[DFT-r2SCAN] Pd4Cu3Au (Pmma): interband ε2 averaged over 800–2500 nm = 38